Simulation summary

m-zirconium oxide, Ta(i) / DD-RSH-CAM / shortest Ta–O bond length, q = 0: 2.06 Å / shortest Ta–O bond length, q = -1: 2.07 Å
near-interfacial V_Si center in a HfSiO4-on-Si(001) stack, 1.8 Å into the Si from interface 1, the upper (001) face of Si against HfSiO4, at a site bonded to 4 Si / HISS (remark: one site in one model; a nearby site is lower; a lower state of another sort isn't counted; the defect moves or rebonds away from this site; the same calculation in HSE06 missed its lab check) / +2/+1 CTL with respect to the VBM of Si: 0.08 eV
bare bixbyite Y2O3(111), etch step (*Cl)2(*O)2(*OH)3YCl → the surface without it + YCl3(g) (YCl3 leaving; once the site has reacted with 3 HCl), 1.94 nm² cell / rev-vdW-DF2//r2SCAN+rVV10 (remark: not checked against measurements; it's only for a move to another site) / ΔEr with products still adsorbed: 1.43 eV
a-InGaZnO (In:Ga:Zn = 1:1:2) with one O atom replaced by Cl, at an O site originally bonded to In at 2.04 Å, Zn at 2.07 Å, Zn at 2.10 Å, In at 2.17 Å, Fermi level at the conduction band minimum, against ½Cl2 and ½O2 / DD-PBE0 (remark: a learned potential made the glass; not checked against measurements; one site in one model; includes a lasting rearrangement of the glass) / energy of formation for charge state +1: 0.86 eV
F-terminated monoclinic HfO2(001) (7.6 bridging F/nm²), Cl atom (bonded to Zr, and to Hf of the surface; one of 2 alike) of intact adsorbed ZrCl4, coverage 0.95 per nm² / r2SCAN ΔSCF on r2SCAN+rVV10 geometries (remark: its lab check passed, but had no case like this; one of several forms of this termination; the surface is metastable, as it has a lower form) / EB(Cl 2p3/2) (adsorbate-free surface E_vac = 0, calibrated to one experimental line): 204.68 eV
non-crystalline In–Ga–Zn oxide with [In]:[Ga]:[Zn] = 1:4:1, Ga atom (bonded to 4 O; 3.98 Å from the defect) at interstitial H (charge +1; as a hydroxyl; nearest metals Zn at 2.4 Å, Ga at 2.6 Å, In at 2.7 Å, Ga at 2.9 Å and Ga at 3.3 Å) / r²SCAN (remark: not checked against measurements; a learned potential made the glass; without the cell's charged background, about 0.2 eV higher per unit of positive charge; with the core hole its sign may differ) / initial-state ΔBE(Ga 1s) vs. the Ga mean in the defect-free film: 0.07 eV / defect-induced initial-state shift in the Ga 1s binding energy of the same atom: 0.11 eV
pseudomorphic Al0.25Ga0.75N on GaN(0001), N atom (bonded to 3 Ga at 1.91 to 1.97 Å and 1 Al at 1.93 Å; 2.3 Å from the defect's centre; 1.6 Å into the Al0.25Ga0.75N from the interface at the N face (000-1) of GaN) at interstitial H (charge -1; 0.3 Å into the Al0.25Ga0.75N from the interface at the N face (000-1) of GaN) in a stack / PBEsol ΔSCF on HSE06 geometries (remark: atoms' shifts narrowly missed their lab check; one small model of the interface; the alloy is an ordered stand-in; includes this model's interface dipole) / N 1s CLS vs. the mean BE in the defect-free GaN interior: -0.83 eV / initial-state term of the N 1s XPS chemical shift, measured from the mean peak position within the GaN layer of the defect-free model: -0.93 eV / final-state shift ΔE_fin(N 1s) relative to the defect-free GaN interior mean: 0.10 eV
wurtzite aluminium nitride, Na(Al), net spin 3 μB at charge +1 and 2 μB at charge 0 / r²SCAN (remark: the spin is unsure; this method missed its lab check) / (0/+) thermodynamic transition level above the valence band edge: 0.47 eV / (0/+) thermodynamic transition level below the conduction band edge: 4.44 eV
a single V adatom on Rh(100) / transition-state theory on RPBE with r2SCAN+rVV10's prefactor (remark: the same calculation in r2SCAN+rVV10 missed its lab check on barriers; the prefactor is assumed, and may be tenfold off) / Γex per path for adatom exchange with a surface atom at 25 °C: 1.1 s⁻¹ / Γex per path for adatom exchange with a surface atom at 100 °C: 390 s⁻¹ / Γex per path for adatom exchange with a surface atom at 250 °C: 300000 s⁻¹ / Γex per path for adatom exchange with a surface atom at 400 °C: 1.2e+07 s⁻¹
ZrN(100), starting from the clean surface, with 1.2 N per nm² each exchanged for 3 F, 0.84 nm² cell / r2SCAN+rVV10 / number of broken back bonds per cell: 0
SiO2-on-Si3N4 structure, O vacancy (charge 0; 0.2 Å into the amorphous SiO2 from the interface; nearest its centre are Si at 1.4 Å, Si at 1.4 Å and O at 2.1 Å) in a stack / PBEsol on HSE06 geometries (remark: atoms' shifts narrowly missed their lab check; one small model of the interface) / defect-induced Si 2p BE shift without final-state effects (one atom 1.4 Å from the defect center, lower signed value of the 2 site types there): -0.51 eV / defect-induced ΔEB(Si 2p) (initial state, one atom 1.4 Å from the defect center, higher of 2 distinct values there): -0.34 eV / initial-state contribution to the defect-induced O 1s binding-energy shift of an atom 2.1 Å from the defect's center: 0.06 eV / defect-induced O 1s BE shift without final-state effects (one atom 2.4 Å from the defect center, lower signed value of the 2 site types there): -0.14 eV / defect-induced ΔEB(O 1s) (initial state, one atom 2.4 Å from the defect center, higher of 2 distinct values there): -0.08 eV / initial-state contribution to the defect-induced N 1s binding-energy shift of an atom 2.6 Å from the defect's center: 0.04 eV
cubic trimolybdenum silicide (Pm-3n, cubic), Cu(Mo), rich limits set by the pure elements or spontaneous vacancies, ignoring other compounds / PBEsol on r2SCAN geometries (remark: not checked against measurements) / Cu impurity formation energy in the Mo-rich limit, referenced to bulk Cu: 1.95 eV / Cu impurity formation energy in the Si-rich limit, referenced to bulk Cu: 1.46 eV
α-quartz SiO2(0001) bearing 9.7 nm⁻² geminal silanols, OH-to-Cl exchanged at 9.7 nm⁻², one impact of a neutral 50 eV Ar atom, incident along the normal, aimed at a point 0.1 Å from the highest Si atom, on a line that passes 1.31 Å from Cl 1.5 Å above the top and 0.10 Å from Si at the top, slab at 0 K / PBEsol on r2SCAN geometries (remark: not checked against measurements; one trajectory, not a mean) / reaction energy for initial slab + free projectile → relaxed slab + outgoing species at rest: 8.26 eV
wurtzite gallium(III) nitride (P63mc, hexagonal), (Ca(Ga) + P(N)) complex, net spin 1 μB at charge 0 and 0 μB at charge -1 / HISS (remark: the pair isn't bound at some charges) / mass-weighted structural difference ΔQ = (Σ mi ΔR_i²)^½ between charge states 0 and -1: 2.17 amu^½ Å / maximum atomic displacement between charge states 0 and -1: 0.18 Å
rhombohedral LaAlO3 (R-3c), Cl migration by the vacancy mechanism, path: the lowest for long-range travel, on O's site, paired with a vacancy of O, charge +3 / r²SCAN (remark: rough, as the host's stress is far from linear; the pair may not be bound; a rival form or path lies close; an unconfirmed saddle; not checked against measurements) / activation volume for migration (positive when the barrier increases with pressure): 2.3 Å^3 / rate of change of the diffusion barrier with equibiaxial tensile strain in the (001) plane: -85 meV/% / smallest signed change in migration barrier per unit tensile strain over all orientations, uniaxial stress along [100]: -64 meV/% / (∂Em/∂ε)_max over orientations, uniaxial stress along [100], tension positive: 16 meV/%
MgZnO2 (Pmc21) with 6.25% of the Mg sites occupied by Hf (1.3×10²¹ cm⁻³), ordered alloy, periodic array of neutral dopants, at the undoped r2SCAN lattice, no spin-orbit coupling / TASK on r2SCAN geometries (remark: the same calculation in HSE06 missed its lab check) / rigid-band optical effective mass of the undoped host along the a axis at the same electron density: 0.585 m_0 / optical (conductivity) effective mass of electrons in the b direction (undoped host, RBA, same carrier density): 0.621 m_0 / optical effective mass for E ∥ c (pure host, rigid bands, equal electron count): 0.593 m_0
polar orthorhombic Hf0.5Zr0.5O2(111) thin film (space group Pca2_1) with iridium (111) top and bottom electrodes shorted together, 6 cation planes thick, ordered alloy, fcc Ir strained to fit the film, abrupt single-domain model, polarization counted from cubic fluorite, with 1/2 O removed for each outermost cation at its top interface, polarized away from the top interface, planes counted from the interface that the polarization points away from / r2SCAN+rVV10 (remark: not checked against measurements) / out-of-plane polar cation–anion displacement δz in cation plane 2: 0.17 Å / out-of-plane polar cation–anion displacement δz in cation plane 3: 0.18 Å / out-of-plane polar cation–anion displacement δz in cation plane 4: 0.18 Å / out-of-plane polar cation–anion displacement δz in cation plane 5: 0.18 Å / out-of-plane polar cation–anion displacement δz in cation plane 6: 0.24 Å
cubic OsAl (Pm-3m, cubic), vacancy-assisted Re migration, on Al's site, paired with a vacancy of Al / PBEsol on r2SCAN geometries (remark: the same calculation in r2SCAN missed its lab check) / diffusion activation energy at constant vacancy concentration: 4.99 eV
adsorbate-free Re(0001) surface, ordered monolayer of the phosphonic acid C10H6F17O3P (R-PO(OH)2 → RPO3H* + ½ H2, R = 1H,1H,2H,2H-perfluorodecyl), 2.54 molecules per nm², 1 per cell / rev-vdW-DF2 / number of gauche defects in the tails: 0 per cell / average number of molecule–surface bonds: 3 per molecule / average distance from the adsorbate's O to the surface Re atoms it is bonded to: 2.35 Å
AlH(CH3)2* → AlH(CH3)* + CH3* on I-precovered (5.2 nm⁻²) Al/Sc-terminated Al3Sc(111), 1.16 nm² cell / RPBE//rev-vdW-DF2 (remark: only an estimate, as no saddle converged) / reverse barrier referenced to the products adsorbed separately: 0.99 eV / transition-state energy relative to the gas-phase reactant: 0.86 eV
short-circuited TiN(111)/HfO2(001)/TiN(111) capacitor with a polar Pca2_1 film and Ti-terminated electrodes, 8 cation planes thick, rock-salt TiN strained to fit the film, abrupt single-domain model, polarization counted from cubic fluorite, with 1/2 O removed for each outermost cation at its top interface, polarized away from the top interface / r2SCAN+rVV10 (remark: not checked against measurements) / Pz(mid-film structure) − Pz(cubic fluorite) at zero field: 54.4 μC cm⁻² / electric displacement field (D) at the film midplane: 54.4 μC cm⁻² / out-of-plane strain at the film center relative to bulk with the same in-plane lattice parameters: -0.1 % / mean out-of-plane polar cation–anion displacement δz in the bulk crystal: 0.29 Å
α-quartz germanium oxide, H(i), net spin 0 μB at charge +1 and 1 μB at charge 0 / r2SCAN + one-dimensional multiphonon theory with HSE06 coupling (remark: one charge is never the lowest (negative U); such values missed their lab check badly, and real capture can be far faster) / direct nonradiative multiphonon hole capture cross section at room temperature, initial charge state 0: 1.3e-22 cm²
H abstraction from CH3CH(CH3)OH* forming CH3CH(CH3)O* and H* on Mo(110) functionalized with 2.3 acac per nm², 1.75 nm² cell, acac: acetylacetonate / rev-vdW-DF2 (remark: this method missed its lab check on clean surfaces' barriers; the layer has a lower arrangement that the search missed; any barrier to entering the layer is left out) / transition-state energy relative to the gas-phase reactant: -0.42 eV
amorphous Ga-Zn oxide (Ga:Zn = 5:1), O atom (neighbours Ga at 1.87 Å (which has 4 O), Ga at 1.88 Å (5 O), Ga at 1.89 Å (4 O); 2.45 Å from the defect) at an O vacancy (charge 0; the missing O was bonded to 2 Ga and 1 Zn; nearest metals Ga at 1.3 Å, Zn at 1.8 Å, Ga at 2.4 Å, Ga at 2.9 Å and Zn at 3.5 Å), 1 eV broadening, energy scale calibrated to ZnO's measured peak / LAK with a full core hole on r2SCAN geometries (remark: such values missed their lab check; a learned potential made the glass) / rising-edge energy at 0.25 Mb in the O K-edge absorption spectrum: 532.93 eV / centre of gravity of the oxygen K-edge X-ray absorption spectrum over 528–548 eV: 538.81 eV / location of the 1st of 2 maxima in the O K-edge absorption cross-section: 535.0 eV / position of the 2nd of 2 oxygen K-edge absorption peaks: 538.9 eV
non-crystalline In–Ga–Zn oxide with [In]:[Ga]:[Zn] = 2:1:3, Zn atom (bonded to 5 O at 1.95 to 2.50 Å), defect-free, quenched sample 4 / r²SCAN (remark: such values missed their lab check; a learned potential made the glass) / C_Q (e²qQ/h) of ⁶⁷Zn: 17.6 MHz / asymmetry parameter η of the electric field gradient tensor: 0.55
non-crystalline In–Ga–Zn oxide with [In]:[Ga]:[Zn] = 3:2:1, In atom (bonded to 6 O; 3.69 Å from the defect) at an O vacancy holding one H (charge +1; as H on metal; the missing O was bonded to 1 In, 2 Ga and 1 Zn; nearest metals Ga at 1.9 Å, In at 2.4 Å, Zn at 2.5 Å, Ga at 2.6 Å and Ga at 3.5 Å) / HSE06 on r2SCAN geometries (remark: such values missed their lab check, which had only other elements; a learned potential made the glass) / ¹¹⁵In quadrupole coupling C_Q (eQV_zz/h): -107 MHz
non-crystalline In–Ga–Zn oxide with [In]:[Ga]:[Zn] = 2:1:2, O atom (bonded to 2 In and 1 Ga; 3.95 Å from the defect) at interstitial H (charge -1; as a hydroxyl; nearest metals In at 2.7 Å, Zn at 2.7 Å, Zn at 2.7 Å, Ga at 2.9 Å and Zn at 3.0 Å) / HSE06 on r2SCAN geometries (remark: such values missed their lab check; a learned potential made the glass; metals trap two of the electrons, and in HSE06 such forms are almost never as stable as charge +1; includes a lasting rearrangement of the glass) / ¹⁷O quadrupolar coupling constant C_Q: 4.05 MHz
manganese at a Σ7 (321)[-111] symmetrical tilt grain boundary in face-centered cubic copper, substituting for Cu, 4.18 solute atoms per nm² / r²SCAN (remark: the solute changed the boundary's structure) / closest Mn-Cu approach: 2.57 Å / QTAIM (Bader) atomic charge of the Mn solute: 0.80 e / GB expansion along the plane normal, referenced to the clean GB: 0.08 Å / manganese solute magnetic moment: 4.12 μ_B
amorphous In-Ga-Zn oxide (In:Ga:Zn = 2:3:1), O atom (bonded to 2 In and 1 Ga at 1.87 to 2.14 Å), defect-free, quenched sample 3 / HSE06 on r2SCAN geometries (remark: such values missed their lab check; a learned potential made the glass) / ¹⁷O quadrupolar coupling constant C_Q: 3.97 MHz
hexagonal lanthanum(III) oxide, Ni(La), net spin 6 μB at charge +3 and 5 μB at charge +2 / DD-r2SCAN (remark: the same atoms are lower as another defect; the spin is unsure; such values missed their lab check) / reorganisation energy λ for q = +3, starting at the q = +2 equilibrium geometry: 1.02 eV / SHR in charge state +3, from the geometry of charge state +2: 36 / ħω_eff, charge state q = +3, along the +3/+2 configuration coordinate: 23 meV / reorganisation energy λ for q = +2, starting at the q = +3 equilibrium geometry: 1.15 eV / SHR in charge state +2, from the geometry of charge state +3: 38 / ħω_eff, charge state q = +2, along the +3/+2 configuration coordinate: 25 meV
reaction AlH(CH3)2* → AlH(CH3)* + CH3* on Al-terminated RuAl(100) precovered with 3.1 (Cp) per nm², 1.61 nm² cell / rev-vdW-DF2 (remark: this method puts whole depositions too far uphill; an adsorbed state may be short-lived) / reaction energy with each species adsorbed separately: -0.10 eV
trigonal divanadium nitride (P-31m, trigonal), vacancy-assisted Ti migration, on V's site, paired with a vacancy of V, rich limits set by the pure elements or spontaneous vacancies, ignoring other compounds / r²SCAN (remark: this method missed its lab check; a lower path may be missing; diffusion in real samples may be far faster) / activation energy of diffusion with equilibrium vacancies, V-rich: 5.31 eV / activation energy of diffusion with equilibrium vacancies, N-rich: 3.67 eV